DFT results

formula, space group, functional, remark, NiSi₂–RuSi₂ mixing energy (Fm3̄m endmembers as reference) [meV per atom]
Ni1 Ru1 Si4, P4/mmm, optB88-vdW, -, -55.95
Ni3 Ru1 Si8, Pm3̄m, PBEsol, doubtful: it includes the strain energy of another functional's geometry, -53.81